First-principles data

AlSb in F-43m, O in an interstitial position, neutral | r²SCAN + T-matrix and Boltzmann transport (remark: this method missed its lab check; rough, as an atom is too loosely held to be harmonic) | defect concentration for a 10% reduction in lattice thermal conductivity at 300 K: 5e+18 cm⁻³ | defect concentration for a 50% reduction in lattice thermal conductivity at 300 K: 6.3e+19 cm⁻³
β-Ga2O3 in C2/m, Zr on Ga's site next to a vacancy of Ga, on the Ga site with 4 O neighbours at a mean 1.84 Å and the Ga site with 4 O neighbours at a mean 1.84 Å, net spin 1 μB at charge +1 and 2 μB at charge 0, in a metastable form at charge +1 | HSE06 (remark: it has rearranged away from the named sites; one charge is never the lowest (negative U); may be a broken-symmetry spin state; its two charges lie on unlike sites; such energies were too low in their lab check) | vertical emission energy for radiative capture of an electron by the defect in charge state +1: 2.39 eV